Within r²SCAN, a neutral Hf vacancy in Ti3HfCN3 [R3m] (under +4.5% of biaxial strain in the (0001) plane, 32-atom cell) is found to have a D(E) averaged from about 0.4 eV below to about 0.4 eV above E<sub>F</sub> of 0.321 states/eV per atom.
Within PBEsol, Ni<sub>4</sub>AuCuSn<sub>2</sub> [R-3m, No. 166] is found to have a D(E) averaged from about 0.4 eV below to about 0.4 eV above E<sub>F</sub> of 0.506 states/eV per atom.
Ti4Cu2O [F-43m] was studied in LDA, where its D(E) averaged from about 0.4 eV below to about 0.4 eV above E<sub>F</sub> equals 1.048 states/eV per atom.
A neutral gold monovacancy in BaAu<sub>2</sub> [P6/mmm, No. 191] (36-atom host supercell) was studied in PBEsol, where its D(E) averaged from about 0.4 eV below to about 0.4 eV above E<sub>F</sub> equals 0.340 states/eV per atom.
Within LDA, beta-La is found to have a D(E) averaged from about 0.4 eV below to about 0.4 eV above E<sub>F</sub> of 1.599 states/eV per atom.
Within r2SCAN+rVV10, Mn3ZnN [Pm-3m] is found to have a D(E) averaged from about 0.4 eV below to about 0.4 eV above E<sub>F</sub> of 0.682 states/eV per atom, a spin polarization P close to the Fermi level of -11.35 % and a maximum site-projected spin moment of 2.900 μ_B. In the lab, Mn3ZnN (phase not stated) shows an ordered moment of 0.61 μB (for Mn, Mn(1,2) sites, noncollinear phase below 140 K).
ZrTi4N5 [R-3m] was studied in PBEsol, where its D(E) averaged from about 0.4 eV below to about 0.4 eV above E<sub>F</sub> equals 0.385 states/eV per atom.
Within LDA, germanium incorporated on the indium sublattice in CuIn<sub>2</sub>S<sub>4</sub> [I4<sub>1</sub>/amd, No. 141] (1/8 substitution) (remark: doubtful) is found to have a D(E) averaged from about 0.4 eV below to about 0.4 eV above E<sub>F</sub> of 0.436 states/eV per atom.
Within BLYP, D019 ZrNi<sub>3</sub> [P6<sub>3</sub>/mmc, No. 194] is found to have a D(E) averaged from about 0.4 eV below to about 0.4 eV above E<sub>F</sub> of 0.355 states/eV per atom.
A neutral Se-on-Pd antisite in PdSe2 [Pbca] (24-atom cell) was studied in rev-vdW-DF2, where its D(E) averaged from about 0.4 eV below to about 0.4 eV above E<sub>F</sub> equals 0.540 states/eV per atom.
TiBiRu<sub>2</sub>O<sub>6</sub> [R3, No. 146] was studied in r²SCAN, where its D(E) averaged from about 0.4 eV below to about 0.4 eV above E<sub>F</sub> equals 0.468 states/eV per atom.
Bismuth incorporated on the molybdenum sublattice in NbMoSe<sub>4</sub> [P-6m2, No. 187] (1/4 substitution) was studied in rev-vdW-DF2, where its D(E) averaged from about 0.4 eV below to about 0.4 eV above E<sub>F</sub> equals 0.652 states/eV per atom.
A neutral tantalum monovacancy in TaWSSe<sub>3</sub> [P3m1, No. 156] (24-atom host supercell) was studied in PBE+D3(BJ), where its D(E) averaged from about 0.4 eV below to about 0.4 eV above E<sub>F</sub> equals 0.248 states/eV per atom.
Mg<sub>5</sub>In<sub>2</sub> [C2/m, No. 12] was studied in LDA, where its D(E) averaged from about 0.4 eV below to about 0.4 eV above E<sub>F</sub> equals 0.351 states/eV per atom.
Oxygen incorporated on the nitrogen sublattice (site 4 of 4) in Ti<sub>5</sub>Nb<sub>2</sub>C<sub>3</sub>N<sub>4</sub> [R3m, No. 160] (x_O = 25%) was studied in LDA, where its D(E) averaged from about 0.4 eV below to about 0.4 eV above E<sub>F</sub> equals 0.374 states/eV per atom.
Within r²SCAN, a neutral iron monovacancy in Fe<sub>4</sub>Co<sub>3</sub>Pd [Im-3m, No. 229] (32-atom host supercell) is found to have a D(E) averaged from about 0.4 eV below to about 0.4 eV above E<sub>F</sub> of 0.519 states/eV per atom, a spin polarization P close to the Fermi level of -48.84 %, a net spin magnetisation per cell of 67.66 μ_B and a maximum site-projected spin moment of 3.108 μ_B.
CoP3 [Im-3] was studied in PBE (remark: doubtful), where its D(E) averaged from about 0.4 eV below to about 0.4 eV above E<sub>F</sub> equals 0.056 states/eV per atom.
Bismuth incorporated on the tellurium sublattice in orthorhombic CuTe (x_Bi = 25%) was studied in PBE+D3, where its D(E) averaged from about 0.4 eV below to about 0.4 eV above E<sub>F</sub> equals 0.379 states/eV per atom.
Within rev-vdW-DF2, NbW<sub>3</sub>S<sub>7</sub>Se [P3m1, No. 156] is found to have a D(E) averaged from about 0.4 eV below to about 0.4 eV above E<sub>F</sub> of 0.213 states/eV per atom.
ZrSc5GaTe2 [Amm2] was studied in PBEsol, where its D(E) averaged from about 0.4 eV below to about 0.4 eV above E<sub>F</sub> equals 0.912 states/eV per atom and its ΔH<sub>mix</sub> relative to Sc<sub>6</sub>GaTe<sub>2</sub> (P-62m) and Zr<sub>6</sub>GaTe<sub>2</sub> (P-62m) equals -14.28 meV per atom.
Within PBEsol, Zn substituting for Ge (site 4 of 4) in W5Ge4Si6 [P1] (1 in 8) is found to have a D(E) averaged from about 0.4 eV below to about 0.4 eV above E<sub>F</sub> of 0.230 states/eV per atom.
W substituting for Nb in TiNbSi4 [F222] (1 in 6) was studied in PBEsol, where its D(E) averaged from about 0.4 eV below to about 0.4 eV above E<sub>F</sub> equals 0.293 states/eV per atom.
Within rSCAN, boron incorporated on the carbon sublattice (next to 1 Nb and 3 Si) in NbSi<sub>2</sub>C<sub>3</sub> [P3m1, No. 156] (1/12 substitution) is found to have a D(E) averaged from about 0.4 eV below to about 0.4 eV above E<sub>F</sub> of 0.306 states/eV per atom.
Within PBEsol, tin incorporated on the titanium sublattice (next to 1 C and 5 N) in Hf<sub>2</sub>Ti<sub>6</sub>CN<sub>7</sub> [I4/mmm, No. 139] (1/12 substitution) is found to have a D(E) averaged from about 0.4 eV below to about 0.4 eV above E<sub>F</sub> of 0.399 states/eV per atom.
Tungsten incorporated on the tantalum sublattice in TaMoN [P4/nmm, No. 129] (x_W = 25%) was studied in PBE, where its D(E) averaged from about 0.4 eV below to about 0.4 eV above E<sub>F</sub> equals 0.315 states/eV per atom.
A neutral molybdenum monovacancy in a sheet of TaMoSe<sub>4</sub> (36-atom host supercell) was studied in PBE, where its D(E) averaged from about 0.4 eV below to about 0.4 eV above E<sub>F</sub> equals 0.521 states/eV per atom.
Within LAK, a neutral N vacancy (next to 3 Hf and 3 Zr) in HfZrN2 [P-3m1] (32-atom cell) is found to have a D(E) averaged from about 0.4 eV below to about 0.4 eV above E<sub>F</sub> of 0.290 states/eV per atom.
Ti<sub>2</sub>ZrCN<sub>2</sub> [I4/mmm, No. 139] was studied in LDA, where its D(E) averaged from about 0.4 eV below to about 0.4 eV above E<sub>F</sub> equals 0.371 states/eV per atom.
Within PBE+D3, silicon incorporated on the nitrogen sublattice (next to 1 Al and 3 Ga) in Ga<sub>4</sub>AlN<sub>3</sub>P<sub>2</sub> [R3m, No. 160] (x_Si = 16.7%) is found to have a D(E) averaged from about 0.4 eV below to about 0.4 eV above E<sub>F</sub> of 0.091 states/eV per atom.
Within AM05, a neutral selenium monovacancy (next to 1 Al and 3 Ni) in LiAlNi<sub>4</sub>Se<sub>8</sub> [I-4m2, No. 119] (28-atom host supercell) is found to have a D(E) averaged from about 0.4 eV below to about 0.4 eV above E<sub>F</sub> of 0.642 states/eV per atom.
Within rSCAN, a neutral B vacancy (site 2 of 2) in YSc3B8 [P6/mmm] (24-atom cell) is found to have a D(E) averaged from about 0.4 eV below to about 0.4 eV above E<sub>F</sub> of 0.311 states/eV per atom.
A neutral antimony monovacancy in rocksalt YSb [Fm-3m, No. 225] (32-atom host supercell) was studied in PBEsol, where its D(E) averaged from about 0.4 eV below to about 0.4 eV above E<sub>F</sub> equals 0.269 states/eV per atom.